First-principles data

| Crystal | Symmetry | System | Functional | Remark | Result |
|---|---|---|---|---|---|
| Ti2CN | P4/mmm | at 4 GPa | GGA-PBEsol | - | DOS within ~0.2 eV of EF 0.304 states/eV per atom; average Fermi velocity 6.143 10⁵ m/s |
| Hg2AsCl | R3m | - | revPBE+D3(BJ) | - | DOS within ~0.2 eV of EF 0.154 states/eV per atom; average Fermi velocity 3.055 10⁵ m/s |
| iron silicide (FeSi) | P213, #198 | on the lattice of RuSi | GGA-PBE | - | DOS within ~0.2 eV of EF 0.903 states/eV per atom; DOS spin polarization near EF -75.86 %; largest local spin magnetic moment μ_spin 1.198 Bohr magnetons |
| V3Cr3Ga2 | Pmm2 | +3.38% shear strain between [001] and [010] | GGA-PBEsol | - | DOS within ~0.2 eV of EF 1.037 states/eV per atom |
| AgAsBr4 | R-3m, #166 | - | PBE+D3(BJ) | doubtful | DOS within ~0.2 eV of EF 0.579 states/eV per atom |
| palladium tantalum niobium sulfide (PdTaNbS6) | - | two-dimensional (2D) nanosheet, +4% biaxial strain in its plane | GGA-PBEsol | - | DOS within ~0.2 eV of EF 0.126 states/eV per atom; E_strain 32.84 meV per atom; mean in-plane 2D stress (positive = tensile) 3.973 N/m |
| CHfNZr | R3m, #160 | on the lattice of TiHfCN | r2SCAN meta-GGA | - | DOS within ~0.2 eV of EF 0.199 states/eV per atom; average Fermi velocity 9.706 10⁵ m/s |
| GePt6Si2 | P31m, #157 | at 6 GPa | GGA-PBE | - | DOS within ~0.2 eV of EF 0.181 states/eV per atom |